Simulation summary

Crystal & Symmetry & System & Functional & Remark & Result \\
\hline
Mo-Ir-Al compound MoIr$_{5}$Al$_{4}$ & P4/mmm & - & DFT-PBEsol & without LO-TO splitting & highest phonon wavenumber at q = 0 (without LO–TO splitting) 450 cm^-1 \\
CdSnAs$_{2}$ (cadmium tin arsenide) & P$\bar{4}$m2 & +1.2% biaxial strain in the (001) plane & DFT-r2SCAN & - & strain energy E$_{s}$ 1.677 meV atom⁻¹; average in-plane stress (σ$_{xx}$ + σ$_{yy}$)/2 (tensile > 0) 0.824 GPa \\
ordered BaS$_{0.5}$Te$_{0.5}$ & R$\bar{3}$m & - & DFT-PBEsol & - & C$_{33}$ 57.37 GPa; C$_{44}$ 30.44 GPa; polycrystalline Poisson's ratio ν (Hill average) 0.265; v$_{L}$ (polycrystal) 3.670 km s⁻¹; transverse elastic wave velocity in the polycrystal 2.075 km s⁻¹; Debye temperature from elastic wave velocities 207.2 K \\
MnCoTe & F-43m & - & TM & - & atomic volume 15.9 Å³/atom \\
SnHf3O8 & Immm & - & PET-OMat-S (machine-learned potential) & - & directionally averaged lattice thermal conductivity κ$_{L}$ at 300 K 16.80 W/(m K); isotopically pure lattice thermal conductivity κ$_{pure}$ at 300 K, averaged over x, y and z 16.96 W/(m K) \\
Co$_{5}$Al$_{4}$Ge (cobalt aluminum germanide) & P4/mmm & -0.5% uniaxial strain along [001] & DFT-r2SCAN & - & computed electronic band gap 0.00 eV \\
CsLi$_{2}$Sb (cesium lithium antimonide) & R$\bar{3}$m & - & DFT-r2SCAN & - & harmonic mean of the directional hole effective masses 0.357 m_e \\
GaAl2BP4 & R3m & -1.2% biaxial strain in the (0001) plane & DFT-PBEsol & - & wavenumber of the lowest-lying optical phonon at the Brillouin zone centre (negative if imaginary) 72.90 cm^-1 \\
Hf$_{4}$AgSnN$_{2}$ (hafnium silver tin nitride) & P$\bar{6}$m2 & - & DFT-r2SCAN & - & computed electronic band gap 0.00 eV \\
Ta$_{3}$Nb$_{2}$CN$_{4}$ & P$\bar{6}$m2 & - & SCAN & - & electronic DOS in a window of about ±0.2 eV centered on the Fermi energy 0.288 states/eV per atom \\
ordered CdSi$_{0.5}$Ge$_{0.5}$P$_{2}$ & I$\bar{4}$ & - & RPA@r2SCAN & - & E$_{f}$ -0.21 eV/atom \\
Ti-Ga-Sn compound Ti$_{6}$GaSn$_{2}$ & P$\bar{6}$2m & - & DFT-PBEsol & - & wavenumber of the lowest-lying optical phonon at the Brillouin zone centre (negative if imaginary) 106.0 cm^-1; e-ph resistivity at 300 K (I ∥ ab) 135.7 μΩ-cm; e-ph resistivity at 300 K (I ∥ c) 26.42 μΩ-cm; electron-phonon coupling constant λ 0.357; electronic mean free path at T = 300 K 3.764 nm \\
LaAlF$_{6}$ (lanthanum aluminum fluoride) & Fm$\bar{3}$m & - & DFT-r2SCAN & doubtful & harmonic mean of the directional hole effective masses 5.808 m_e \\
Ga$_{3}$Ge (gallium germanide) & Fm$\bar{3}$m & - & SCAN+rVV10 & - & atomic volume 18.1 Å³/atom \\
Rb2CuBi & Cmcm & - & DFT-PBEsol & doubtful & harmonic mean of the directional hole effective masses 1.582 m_e \\
PdCuSb2 & P-3m1 & on the lattice of PdAuSb2 & DFT-PBEsol & - & e-ph resistivity at 300 K (I ∥ ab) 15.64 μΩ-cm; e-ph resistivity at 300 K (I ∥ c) 25.39 μΩ-cm; electron-phonon coupling constant λ 0.543; electronic mean free path at T = 300 K 6.978 nm \\
MgCd$_{5}$S$_{2}$Te$_{4}$ & P3m1 & - & DFT-r2SCAN & - & effective mass of electrons 0.13 m_e \\
RbNbO$_{3}$ (rubidium niobate) & R3m & - & GLLB-SC & - & computed electronic band gap 4.89 eV \\
ordered Sr$_{2}$Cd$_{0.5}$Hg$_{0.5}$As$_{2}$ & Cm & -1% biaxial strain in the (001) plane & DFT-PBEsol & without LO-TO splitting & highest phonon wavenumber at q = 0 (without LO–TO splitting) 189 cm^-1 \\
B33 ZrAl & - & - & DFT-r2SCAN & - & transverse elastic wave velocity in the polycrystal 3.852 km s⁻¹; Debye temperature from elastic wave velocities 471.1 K \\
monoclinic SnHgAu2SSe3 & Cm, no. 8 & - & DFT-PBEsol & doubtful & avg. NN distance r$_{NN}$ 2.474 Å \\
LaHS2 & P21/m & -2% uniaxial strain along [100] & DFT-HSE06 & - & computed direct gap E$_{g}$,dir 3.450 eV; strain energy E$_{s}$ 1.742 meV atom⁻¹; uniaxial normal stress (compression negative) -1.239 GPa \\
LaY$_{2}$TiO (lanthanum yttrium titanium oxide) & P4/mmm & - & SCAN & - & atomic volume 22.7 Å³/atom \\
Zr-Cu-In compound ZrCuIn & F$\bar{4}$3m & on the lattice of ZrAuIn & HSEsol & without LO-TO splitting & highest phonon wavenumber at q = 0 (without LO–TO splitting) 179 cm^-1 \\